Computed values

| Crystal | Symmetry | Functional | Result |
|---|---|---|---|
| Sr$_{3}$Ge$_{5}$ | Fdd2 | r2SCAN meta-GGA | electrons per atom (filled shells, Ge 4s) 1.5; band centre from the Fermi level (filled shells, Ge 4s) -8.35 eV; electrons per atom (filled shells, Ge 4p) 3.2; band centre from the Fermi level (filled shells, Ge 4p) -2.43 eV |
| La2AgAu3Sn4 | P-4m2 | r2SCAN meta-GGA | nearest neighbours (Au–Sn) 2.65 Å; nearest neighbours (Ag–Sn) 2.76 Å; nearest neighbours (La–Sn) 3.49 Å |